First-principles data

OFR2 gives Li$_3$Ag$_6$Au$_2$ [C2/m] (remark: doubtful: it includes the strain energy of another functional's geometry) an energy of mixing from Li3Au8 and Li3Ag8 in the C2/m structure of -25.79 meV/atom.